DFT results

Diethylzinc adsorbed on a full inhibitor layer of butanethiol (bound by BuSH → C4H9S* + ½ H2; 5.9 per nm²), less one molecule per cell, on Mo(110) (clean surface) (1.54 nm² supercell) was studied in r2SCAN+rVV10, where its nearest-neighbour distance from the molecule's Zn to inhibitor H equals 2.78 Å, its precursor Zn height above the top non-hydrogen atom of the undisturbed layer equals 2.2 Å and its Bader net charge of the adsorbate equals 0.00 e.